According to PBEsol on HSE06 geometries, the (Si_C + Mg_Si) complex in 4H-SiC (4H polytype, charge +3, spin 1/2, on the quasi-cubic site of C and the quasi-cubic site of Si, about Cs symmetry, nucleus: Si with 4 C at 1.88 to 1.93 Å, 2.93 Å from the atom with the most spin) has a spin density integrated over the atom's Voronoi cell of 0.015 electrons.
According to r2SCAN+rVV10, a short-circuited CoAl(110)/Hf0.5Zr0.5O2(001)/CoAl(110) capacitor with a ferroelectric Pca2_1 film (8 cation planes thick, ordered alloy, CsCl-type CoAl strained to fit the film, abrupt single-domain model, polarization counted from cubic fluorite, polarized from bottom to top, with one O vacancy in the outermost layer at the top interface, one per 79 Å², neutral cell) (remark: not checked against measurements; the electrode is strained by up to 6.9%; the defect may be spread over several sites) has a defect formation energy of the vacancy (chemical potential from O2 at 0 K, no correction applied) of 4.22 eV, a defect-induced Bader electron gain of the bottom electrode's own atoms of 0.17 and a Bader electron transfer from the defect to the top electrode atoms of 0.83.
At the r2SCAN level, an ordered alloy with Bi on 1 of 8 As sites in GaAs (F-43m) (neutral Ga8As7Bi cell of symmetry F-43m, in shear on (111) along [11-2], other stresses relaxed) shows a ΔV/V_0 at shear strain γ = 1.4% of 0.0 %, a ΔV/V_0 at shear strain γ = 3.5% of 0.0 %, a ΔV/V_0 at shear strain γ = 7% of 0.0 %, a ΔV/V_0 at shear strain γ = 10.5% of -0.1 %, a ΔV/V_0 at shear strain γ = 14% of -0.3 % and a ΔV/V_0 at shear strain γ = 17.5% of -0.5 %.
According to RPBE at r2SCAN's lattice, the O_i defect in InP (charge 0, C1 but nearly Cs symmetry, local vibrational mode: the 2nd highest of 5 found about its light atoms) (remark: the defect has a further local mode, which wasn't calculated) has a harmonic vibrational frequency (64-site supercell, single k-point) of 395 cm⁻¹.